Simulation summary

We ran r2SCAN+rVV10 on a parallel-aligned GaSe homobilayer with AbbA-BccB stacking order (stacking order: bottom → top, anions: uppercase) (remark: not checked against measurements) and found that its electrostatic potential step (vacuum above minus below) is -17.7 mV, its mean electrostatic potential at the upper layer's atoms minus the lower's is -18.4 mV and its electron transfer from the lower layer to the upper is 0.66 ×10¹² cm⁻².
When a bilayer of PtSSe (S-Pt-Se from the bottom) on H-MoTe2 in AbA AcB stacking (stacking sequence read from the bottom up, capital letters denote anions, lattice-matched by strain) is calculated with rev-vdW-DF2 (remark: not checked against measurements), the electrostatic potential step (vacuum above minus below) is 483.1 mV.
We ran optB86b-vdW on a bilayer of GaSe-type In2SSe (Se-In-In-S from the bottom) on InSe in AbbA CaaC stacking (stacking sequence read from the bottom up, capital letters denote anions, lattice-matched by strain) (remark: not checked against measurements) and found that its electrostatic potential step (vacuum above minus below) is -217.6 mV, its interlayer shear mode of rigid layers is 13.2 cm-1 and its interlayer breathing mode of rigid layers is 24.0 cm-1.
We ran HSE06-D3(BJ) on r2SCAN+rVV10 geometries on a 5-layer stack of MoS2 in AbA BcB CbC AcA CaC stacking (stacking order: bottom → top, anions: uppercase) (remark: not checked against measurements) and found that its electrostatic potential step (vacuum above minus below) is 0.9 mV and its out-of-plane 2D polarization (positive upward) is 0.008 pC/m.
When an antiparallel bilayer of PtSe2 on GaSe midway between AbbA BaC and AbbA CbA stacking (stacking sequence read from the bottom up, capital letters denote anions, lattice-matched by strain) is calculated with optB86b-vdW (remark: not checked against measurements), the electrostatic potential step (vacuum above minus below) is -151.3 mV.
When a bilayer of WSSe (S-W-Se from the bottom) on MoSSe (Se-Mo-S from the bottom) midway between AbA BaB and AbA CbC stacking (stacking sequence read from the bottom up, capital letters denote anions, lattice-matched by strain) is calculated with HSE06-D3(BJ) on r2SCAN+rVV10 geometries (remark: not checked against measurements), the electrostatic potential step (vacuum above minus below) is -12.6 mV.
When a 5-layer stack of WSe2 in AbA BcB AbA BaB AcA stacking (sites lettered from the bottom, anions in capitals) is calculated with HSE06-D3(BJ) on r2SCAN+rVV10 geometries (remark: not checked against measurements), the electrostatic potential step (vacuum above minus below) is -44.4 mV and the out-of-plane 2D polarization (positive upward) is -0.393 pC/m.
When a bilayer of MoSSe (Se-Mo-S from the bottom) on WSe2 in AbA AbA stacking (sites lettered from the bottom, anions in capitals, strained to a common lattice) is calculated with rev-vdW-DF2 (remark: not checked against measurements), the electrostatic potential step (vacuum above minus below) is -749.1 mV.
When an anti-aligned HfSe₂ bilayer in the AbC AcB registry (stacking order: bottom → top, anions: uppercase) is calculated with optB86b-vdW (remark: not checked against measurements), the electrostatic potential step (vacuum above minus below) is 79.3 mV, the interlayer shear mode of rigid layers is 11.8 cm-1, the interlayer breathing mode of rigid layers is 27.0 cm-1 and the mean electrostatic potential at the upper layer's atoms minus the lower's is 67.6 mV.
We ran HSE06-D3(BJ) on r2SCAN+rVV10 geometries on a 6-layer stack of BN in Ab Bc Ca Ab Bc Ca stacking (sites lettered from the bottom, anions in capitals) (remark: not checked against measurements) and found that its electrostatic potential step (vacuum above minus below) is 582.1 mV and its out-of-plane 2D polarization (positive upward) is 5.154 pC/m.
We ran DFT-LDA on a stack of α-In2Se3 (fourfold side down), α-In2Se3 (fourfold side down) and α-In2Se3 (fourfold side up) (bottom to top) in AbBcA CaAbC BaCcB stacking (stacking order: bottom → top, anions: uppercase) (remark: not checked against measurements; rough, as the gap is nearly or fully closed) and found that its electrostatic potential step (vacuum above minus below) is -772.5 mV and its out-of-plane 2D polarization (positive upward) is -6.840 pC/m.
We ran rev-vdW-DF2 on an anti-aligned ZrSe₂ bilayer in the AbC AcB registry (under 2 GPa of vertical compressive stress, atomic planes lettered upward, capitals mark anions) (remark: not checked against measurements) and found that its electrostatic potential step (vacuum above minus below) is 103.8 mV, its interlayer shear mode of rigid layers is 18.6 cm-1, its interlayer breathing mode of rigid layers is 44.6 cm-1 and its mean electrostatic potential at the upper layer's atoms minus the lower's is 85.3 mV.
When a parallel-stacked SnS₂ (top)/GaS (bottom) bilayer in the AbbA CaB configuration (stacking sequence read from the bottom up, capital letters denote anions, lattice-matched by strain) is calculated with optB86b-vdW (remark: not checked against measurements), the electrostatic potential step (vacuum above minus below) is -7.5 mV, the interlayer shear mode of rigid layers is 16.9 cm-1 and the interlayer breathing mode of rigid layers is 30.8 cm-1.
We ran HSE06-D3(BJ) on r2SCAN+rVV10 geometries on an anti-aligned PtSe₂ bilayer in the AbC AcB registry (under 1 GPa of vertical compressive stress, atomic planes lettered upward, capitals mark anions) (remark: not checked against measurements) and found that its electrostatic potential step (vacuum above minus below) is 105.3 mV.
When a two-layer heterostack of H-MoSTe atop MoSe₂ with an AbA CbC stacking sequence and Te below and S above the upper layer's Mo plane (stacking sequence read from the bottom up, capital letters denote anions, lattice-matched by strain) is calculated with HSE06-D3(BJ) on r2SCAN+rVV10 geometries (remark: not checked against measurements), the electrostatic potential step (vacuum above minus below) is -1477.8 mV.
When Janus WSSe (S-W-Se from bottom to top) on monolayer WSe₂ with AbA CaC stacking (stacking sequence read from the bottom up, capital letters denote anions, lattice-matched by strain) is calculated with optB86b-vdW (remark: not checked against measurements), the electrostatic potential step (vacuum above minus below) is 695.5 mV, the interlayer shear mode of rigid layers is 14.5 cm-1 and the interlayer breathing mode of rigid layers is 26.4 cm-1.
When a parallel bilayer of boron phosphide on WS2 in AbA Bc stacking (sites lettered from the bottom, anions in capitals, strained to a common lattice) is calculated with optB86b-vdW (remark: not checked against measurements), the electrostatic potential step (vacuum above minus below) is 175.8 mV, the interlayer shear mode of rigid layers is 29.3 cm-1 and the interlayer breathing mode of rigid layers is 57.4 cm-1.
When an antiparallel MoSe₂-on-WSe₂ heterobilayer with AbA BaB stacking (stacking sequence read from the bottom up, capital letters denote anions, lattice-matched by strain) is calculated with rev-vdW-DF2 (remark: not checked against measurements), the electrostatic potential step (vacuum above minus below) is -39.6 mV, the interlayer shear mode of rigid layers is 17.1 cm-1 and the interlayer breathing mode of rigid layers is 29.0 cm-1.